First-principles data

Compound & Symmetry & Case & Functional & Remark & Result \\
\hline
ordered Mg$_{0.25}$Zn$_{0.75}$Se & P$\bar{4}$3m & lanthanum substituting for magnesium (LaMg), alloy with an ordered atomic arrangement & r2SCAN with HSE06 band edges + a hydrogenic model with r2SCAN's band mass & less sure for a partly filled d or f shell; the host's gap may be too narrow; this method missed its lab check & (+1/0) donor level above the valence band 2.61 eV; (+1/0) donor level below the conduction band 0.03 eV \\
clean Ge(100)-p(2×2) with buckled dimers & - & C atom (bonded to O and 2 C, and to Ge of the surface) of intact adsorbed hexafluoroacetylacetone (enol), coverage 0.78 × 10¹⁴ cm⁻² & PBEsol ΔSCF on r2SCAN+rVV10 geometries & not checked against measurements & change in carbon 1s binding energy from that of carbon bonded to O and 2 C in gaseous hexafluoroacetylacetone at heavy-atom distances of 1.31, 1.36 and 1.52 Å -3.38 eV \\
SiCl$_{4}$* → SiCl$_{3}$* + Cl* on the Ni-terminated δ-Ni$_{2}$Si(100) surface (b < a < c setting) with 13.4 Si/nm² preadsorbed & - & 1.05 nm² surface supercell & rev-vdW-DF2 & not checked against measurements; the surface itself rearranges & ΔE$_{r}$ (each adsorbed species calculated separately) -1.53 eV \\
Ga-doped Σ3 (112)[1$\bar{1}$0] symmetric tilt grain boundary of fcc Cu & - & area per solute atom of 0.63 nm² & r²SCAN & only its sign was checked against measurements & effect of solute on work of separation, per solute atom, Rice-Wang (positive = cohesion-enhancing, negative = embrittling), ground-state solute site on either fracture surface -0.42 eV; change in ideal work of separation per area, solute in its most stable free-surface site on either side -0.11 J/m2 \\
α-cristobalite SiO2(101) with 4.9 OCH3 per nm² & - & C atom (in CO; bonded to O, and to O and C of the surface) of reacted CO (turned into C2H3O (with CH3 from the slab, on O)), coverage 0.61 per nm² & r2SCAN ΔSCF on r2SCAN+rVV10 geometries & not checked against measurements; other products may be lower & initial-state contribution to the C 1s core-level shift relative to C bonded to O in gas-phase CO 0.34 eV \\
LiF & Fm$\bar{3}$m & mode I cleavage on (111), cleavage between adjacent Li and F planes spaced 1.15 Å apart & r²SCAN & - & rigid-body separation energy E$_{sep}$ at a crack opening of 1.1 Å 3.719 J/m2; rigid-body separation energy E$_{sep}$ at a crack opening of 1.4 Å 5.115 J/m2; rigid-body separation energy E$_{sep}$ at a crack opening of 1.9 Å 7.152 J/m2; rigid-body separation energy E$_{sep}$ at a crack opening of 2.6 Å 8.492 J/m2; rigid-body separation energy E$_{sep}$ at a crack opening of 3.6 Å 9.156 J/m2 \\
amorphous multicomponent oxide with In, Ga and Zn cations in a mole ratio of 1:2:1 & - & O atom (bonded to 3 Ga at 1.83 to 1.91 Å), sample 7, generated by quenching, no defect introduced & LAK on r2SCAN geometries & such values missed their lab check; a learned potential made the glass & ¹⁷O C_Q 5.38 MHz \\
HfCp(NMe2)3 adsorbed on bare RuO2(110) & - & coverage 0.85 per nm², reacted: split into HfC6H18N3 (on O and Ru) and C5H5 (on Ru), 5 Hf-C bonds opened & r2SCAN+rVV10 & this method missed its lab check; the slab's magnetism is unchecked; the slab's magnetism is probably much exaggerated; other products may be lower & adsorption energy with surface reaction, referenced to the gas-phase molecule (exothermic negative) -5.33 eV \\
VSi$_{2}$ & P6$_{2}$22 & one C atom captured by the Si monovacancy, vacancy creation plus C insertion beside 5 Si and 5 V, CH$_{4}$ dissociating to supply C and give off H$_{2}$, removed Si at the pure element's chemical potential & r²SCAN & not checked against measurements & heat of solution without zero-point correction 4.57 eV; ZPE-corrected solution energy 3.94 eV \\
clean wz-ZnO(10$\bar{1}$0) surface & - & ordered monolayer of the carboxylic acid C8H8O2 (R-COOH → RCOO* + H*, R = benzyl, H* on a surface anion) & optB88-vdW on rev-vdW-DF2 geometries & not checked against measurements; a small difference, which magnifies errors & differential reaction energy per molecule from 2.39 to 2.98 molecules/nm² (negative = favorable) -2.2 eV; differential reaction energy per molecule from 2.98 to 3.98 molecules/nm² (negative = favorable) -2.2 eV \\
a Si vacancy near the interface of SiO2 on relaxed Si0.25Ge0.75(001) & - & 2.4 Å into the Si0.25Ge0.75 from interface 1, at a site bonded to 2 Ge + 2 Si & HISS & one site in one model; one charge is only metastable; the defect moves or rebonds away from this site; its rebonding leaves an atom further out short of a bond; not converged with the cell's size; the same calculation in HSE06 missed its lab check & E$_{t}$ − E$_{v}$ (-3/-4), Si$_{0.25}$Ge$_{0.75}$ 1.23 eV \\
amorphous indium zinc oxide with an atomic In:Zn ratio of 1:3 & - & random O atom, defects: none & r2SCAN with half a core hole & such values missed their lab check; a learned potential made the glass & mean of 56 site-resolved O K-edge NEXAFS onsets (threshold of 0.25 Mb, spectra broadened by 1 eV and calibrated to the experimental peak of ZnO) 531.67 eV; lowest O K-edge XAS onset energy among 56 sites (at a cross section of 0.25 Mb, broadened by 1 eV, aligned to the experimental ZnO peak) 530.70 eV; max E$_{onset}$ of the O K edge (56 sites, σ$_{abs}$ = 0.25 Mb, broadening 1 eV, aligned to exp. ZnO peak) 532.62 eV; O K-edge NEXAFS onset scatter (1σ, N = 56 sites) 0.37 eV; average O K-edge XAS onset for the 13 atoms with 2 In and 2 Zn nearest neighbors (σ$_{abs}$ = 0.25 Mb, 1 eV broadening, calibrated against the measured peak of ZnO) 531.54 eV; average O K-edge XAS onset for the 4 atoms with 3 In and 1 Zn nearest neighbors (σ$_{abs}$ = 0.25 Mb, 1 eV broadening, calibrated against the measured peak of ZnO) 531.45 eV \\
unsupported GaN(110) film (NaCl structure, Fm-3m, 10 cation layers) & - & pristine surface & r2SCAN+rVV10 & not checked against measurements; it may have no barrier to the lower form; only metastable & E − E$_{min}$ (E$_{min}$: lowest energy found for this film) 185 meV per cation \\
reaction AlCpI2* → AlI2* + (Cp)* on Al-terminated D023-ZrAl3(110) & - & - & RPBE//rev-vdW-DF2 & this method puts whole depositions too far uphill & ΔE$_{r}$ (each adsorbed species calculated separately) -0.32 eV \\
Ca on Ga's site with added H near the interface of Al2O3 on GaN(0001) & - & interface 1 (Al$_{2}$O$_{3}$ on Ga-polar GaN(0001)), 3.3 Å into the GaN & HSE & one site in one model; not checked against measurements & hydrogen binding energy relative to the interstitial 5.1 Å inside GaN, with the Fermi level at the valence band maximum of GaN (positive if bound) 0.75 eV \\
amorphous multicomponent oxide with In, Ga and Zn cations in a mole ratio of 5:1:6 & - & In atom (bonded to 4 O at 2.02 to 2.15 Å), sample 7, generated by quenching, no defect introduced & r2SCAN with semicore states & such values missed their lab check, which had only other elements; a learned potential made the glass & ¹¹⁵In nuclear quadrupole coupling constant (C_Q) 291 MHz \\
single Mo adatom at a close-packed step of V(110) & - & - & GGA-PBEsol & the same calculation in r2SCAN+rVV10 missed its lab check on metal adatoms; the adatom is metastable, as it's lower once it enters or rearranges the surface & adsorption energy at the step foot, relative to the free atom (negative = bound) -6.806 eV \\
CH$_{3}$CH$_{2}$I* → CH$_{2}$CH$_{2}$I* + H* step on rhodium(111) carrying 2.5 preadsorbed N,N'-dimethylacetamidinate (Me-amd) ligands per nm² & - & 1.57 nm² cell, Me-amd: N,N'-dimethylacetamidinate & harmonic transition-state theory on RPBE//rev-vdW-DF2 & may be too fast, as any rise to the separated fragments isn't counted; a reactant or product has no intact minimum & common logarithm of the reaction probability per surface collision from the gas phase at 300 °C, layer blocking not included -15.9 \\
ordered In$_{0.5}$Al$_{0.5}$P & P$\bar{4}$m2 & tungsten substituting for indium (WIn) & HSE & spin-orbit coupling matters here, and is left out; less sure for a partly filled d or f shell & (+1/0) donor level above the valence band 1.33 eV; (+1/0) donor level below the conduction band 0.94 eV; (0/−1) acceptor level above the valence band 1.92 eV; (0/−1) acceptor level below the conduction band 0.34 eV \\
silicon dangling bond with three silicon neighbors after bromine addition, close to the interface of HfO$_{2}$ with Si(001) & - & in the silicon, 0.6 Å away from interface 1 with HfO$_{2}$, top (001) face & HISS & one site in one model; a nearby site is lower; a lower state of another sort isn't counted; the site was built around H, so may be tight; a lower structure may be missing; not checked against measurements & bromine binding energy referenced to the free atom for a Fermi level at the silicon valence band edge (positive when bound) 2.06 eV \\
glassy TeO$_{2}$ & - & reaction Te-O + H2O → Te-OH + H-O of one molecule with one Te-O bond, at the TS for cleavage of one typical Te–O bond (length 1.86 Å, Te–O–Te angle 156°, Te center bound to 4 O, departing O to 2 Te) & r2SCAN+rVV10 & a learned potential made the glass; other bonds change too & net charge on the attacked Te by Bader partitioning 2.38 e; Bader charge on the leaving O atom -1.23 e; Bader charge q of the O from the incoming molecule -1.28 e; net atomic charge of the transferred H from Bader analysis 0.64 e \\
clean TiN(100) surface & - & ordered monolayer of C6H6O (R-OH → RO* + ½ H2, R = phenyl), coverage 3.2 molecules nm⁻², 2 per surface cell & rev-vdW-DF2 & not checked against measurements & work function of the unfunctionalized surface 3.18 eV \\
RuSi & Pm$\bar{3}$m & manganese substituting for ruthenium (MnRu), rich limits from the elemental reference phases or the onset of spontaneous vacancy formation, neglecting secondary compound phases & optB86b-vdW on r2SCAN geometries & not checked against measurements & heat of solution of bulk manganese at the Ru-rich limit -0.23 eV; heat of solution of bulk manganese at the Si-rich limit -0.83 eV \\
amorphous In-Ga-Zn oxide (In:Ga:Zn = 3:1:1) & - & O atom (bonded to 3 In and 1 Zn; 2.65 Å from the defect) at an O vacancy with one H 2.9 Å away (charge -1; as H on metal; the missing O was bonded to 2 In, 1 Ga and 1 Zn; the metals nearest to the vacant site are Ga at 1.4 Å, In at 2.0 Å, In at 2.2 Å, Zn at 2.4 Å and Ga at 3.2 Å) & r²SCAN & such values missed their lab check; a learned potential made the glass; the structure isn't a minimum in HSE06; it may ionize in a larger cell; metals trap two of the electrons, and in HSE06 such forms are almost never as stable as charge +1 & ¹⁷O C_Q -2.45 MHz; EFG asymmetry parameter η 0.68 \\
ZnInGaO4 & R3m & Si on O's site, ordered model, (1 Zn + 3 In)-coordinated O site, charge +4, Si relaxed off the site, like an interstitial beside a vacancy & r²SCAN & - & Si–O distance for the 3 nearest O atoms among the neighbors of Si and of its initial site 1.63 angstrom; 4th shortest Si···O contact distance among O atoms adjacent to Si or to its initial position 1.69 angstrom; shortest Si–In distance among the neighbors of Si and of its initial site 2.81 angstrom; silicon–indium separation (2nd–3rd closest In atoms neighbouring Si or its initial position) 3.62 angstrom; shortest Si–Zn distance among the neighbors of Si and of its initial site 5.21 angstrom \\
monoclinic HfO$_{2}$ & P2$_{1}$/c & oxygen-tin pair ($\mathrm{O_{i}}$–$\mathrm{Sn_{Hf}}$), charge +1, spin 1/2, about C1 symmetry, nucleus: O with 1 O at 1.37 Å, 2 Hf at 2.16 to 2.26 Å and 1 Sn at 2.40 Å, 1.37 Å from the atom with the most spin & HSE & - & ¹⁷O isotropic hyperfine coupling constant -18.6 MHz; ¹⁷O dipolar hyperfine coupling T (A∥ = a$_{iso}$ + 2T) -31.3 MHz; electric quadrupole interaction constant eQV_zz/h of O-17 -15.5 MHz; EFG asymmetry parameter η 0.25; Voronoi spin population of the atom 0.153 electrons; spin-up minus spin-down s occupation in the atom's PAW sphere 0.003 electrons \\
gaseous SiCl2(SMe) & - & name: dichloro(methanethiolato)silicon & binary-encounter-Bethe (BEB) theory on G0W0 levels//ωB97X-D3(BJ) & not checked against measurements & total electron impact ionisation cross-section at 10 eV 0.189 Å²; total electron impact ionisation cross-section at 12 eV 0.796 Å²; total electron impact ionisation cross-section at 15 eV 2.95 Å²; total electron impact ionisation cross-section at 20 eV 7.12 Å²; total electron impact ionisation cross-section at 30 eV 12.6 Å²; total electron impact ionisation cross-section at 50 eV 16.5 Å² \\
H at an O vacancy site in amorphous Ga Sn oxide with Ga and Sn in the atomic ratio 1:1 & - & - & HSE & a learned potential made the glass; not checked against measurements; leaves out levels buried in the valence band; some of its traps are shallow in r2SCAN, and may ionise in a larger cell & std. dev. over sites of the occupied defect KS level, charge -1 0.35 eV \\
interstitial H near the interface of SiO2 on GaN(1-100) & - & 3.3 Å into the amorphous SiO2 from interface 1, bonded to 1 O at charge +1, bonded to 1 Si at charge -1 & HSE & one site in one model; its depth differs with its charge; this method missed its lab check & spacing of the (q/q−1) and (q+1/q) charge transition levels, U_eff = ε(q/q−1) − ε(q+1/q), at q = 0 -3.27 eV \\
N$_{2}$O* → N$_{2}$* + O* on Cp-precovered Ru(0001) (1.9 Cp/nm²) & - & 1.59 nm² surface supercell & optB88-vdW//rev-vdW-DF2 & the same calculation in rev-vdW-DF2 missed its lab check on clean surfaces' barriers & activation energy from the adsorbed reactant 0.10 eV; reverse activation barrier from the separately adsorbed products 2.85 eV; transition-state energy relative to the gas-phase reactant -1.38 eV \\
amorphous indium gallium oxide with an atomic In:Ga ratio of 1:2 & - & In atom (bonded to 5 O at 2.09 to 2.32 Å), sample 5, generated by quenching, no defect introduced & r2SCAN with semicore states & such values missed their lab check, which had only other elements; a learned potential made the glass; the sign means little, as η is near 1 & ¹¹⁵In nuclear quadrupole coupling constant (C_Q) 219 MHz \\
Si_3≡Si• centre near the interface of SiO$_{2}$ on Si$_{0.75}$Ge$_{0.25}$(001) strained to Si & - & 0.8 Å into the Si0.75Ge0.25 from interface 2, total charge +1, reaction: Si-F → bare Si + F in a nearby bond & HISS & one path at one site in one model; not checked against measurements & saddle-point energy relative to the isolated neutral passivated site and a hole at the top of the Si$_{0.75}$Ge$_{0.25}$ valence band 2.95 eV \\